First-principles data

According to DFT (PBEsol), Bi1 Ga1 O3 (space group No. 140) has a calculated smallest direct gap of 1.373 eV.
At the vdW-DF level, Hf1 S1 Se1 (space group No. 156) (biaxial ε∥ = +1.5%, (0001) plane) shows a calculated smallest direct gap of 1.683 eV.
According to GW (G0W0@PBE), anatase-type SnO₂ (keeping the ZrO₂ lattice) has a calculated smallest direct gap of 2.940 eV. When SnO2 (P42/mnm) is measured, the band gap is 3.5 eV (n-type electrode).
According to HSE06 hybrid DFT, Bi1 O3 Sc1 (space group No. 62) has a calculated smallest direct gap of 3.965 eV.